First-principles data

Al5 Ga1 N6 (P3m1), -2% uniaxial strain along [0001] / r2SCAN meta-GGA / softest optical mode frequency at q = 0 (negative if unstable): 95.31 cm⁻¹ / directionally averaged lattice thermal conductivity κ$_L$ at 300 K: 147.1 W/mK / phonon thermal conductivity perpendicular to the c-axis at 300 K: 187.4 W/mK / mean phonon thermal conductivity κ$_{ph}$ at 300 K, excluding phonon-isotope scattering: 152.3 W/mK
Al2 Ge4 O11 (P$\bar{1}$) / SevenNet-l3i5+D3(BJ) (machine-learned potential) (remark: without LO-TO splitting) / highest Γ-point phonon frequency: 1045 cm⁻¹